First-principles data

The O-O pair (O<sub>i</sub>–O<sub>i</sub>) in zinc blende Si<sub>0.5</sub>Ge<sub>0.5</sub> (an ordered alloy, charge 0, Cs symmetry, atom: the other of the defect's two O, with 1 Si and 1 Ge as neighbours) was studied in r²SCAN, where its on-site force constant (stiffest axis, with all other atoms held) equals 39.9 eV/Å², its on-site force constant (middle axis, with all other atoms held) equals 12.5 eV/Å² and its on-site force constant (softest axis, with all other atoms held) equals 1.75 eV/Å².